Calculated properties

- Ba6Ga10Al2O25 in P1, no. 1: r2SCAN incompressibility 77 GPa
- Sr2HfZrO6 in P21/c: r2SCAN density ρ 6.53 g/cm^3, energy relative to competing phases 0 meV per atom, E_coh per atom 6.89 eV atom⁻¹
- Ga15AgO16F16 in P2, no. 3: r2SCAN+rVV10 ΔHf -2.34 eV atom⁻¹
- anti-Ruddlesden-Popper Sr4Sb2O in I4/mmm: G0W0 with spin-orbit coupling computed band gap Eg 1.90 eV
- BaLa2O4 in P63mc: HSE06 computed band gap Eg 4.32 eV
- (001) Ag2Y5Sb surface in I4/mcm, no. 140: r2SCAN+rVV10 work function φ 3.67 eV
- (0001) VHfO3 surface in R-3, no. 148: r2SCAN IP 3.32 eV
- La2NiO4 in P42/ncm, (112) surface: r2SCAN surface energy 1.11 J/m^2
- MgNi3B in Pm-3m: r2SCAN+rVV10 (remark: the magnetic order is undecided) magnetic moment per atom 0.11 μB/atom
- ordered RbTa0.5Nb0.5O3 in P4mm, no. 99: r2SCAN ΔHf -2.76 eV atom⁻¹
- Ti4AlGe2AsO16 in Cmmm, no. 65: r2SCAN+rVV10 magnetic moment per atom 0.00 μB/atom
- La3GaN in Imma: r2SCAN density ρ 6.40 g/cm^3, energy relative to competing phases -35 meV per atom, E_coh per atom 4.84 eV atom⁻¹, D(EF) 0.47 per eV per atom